DFT results

1. InTe₂Zr [#160]: r²SCAN+rVV10 density 6.57 g/cm³, energy above competing phases 68 meV/atom, cohesive energy 4.13 eV/atom, states at Fermi level 0.59 per eV per atom
2. ZnO grown in a hydrogen ambient (10^0 bar, 600 °C, anion share 1) with N at a doping level of 10^15.4 cm⁻³: r²SCAN (remark: hydrogen from H2 or its compound with the anion, whichever gives it the lower chemical potential) Fermi level at 300 K 0.994 eV, supersaturation 2.81 eV